DFT results

GGA-PBEsol predicts that BeMg3S2Se2 (R3m) has a formation energy of -1.17 eV/atom.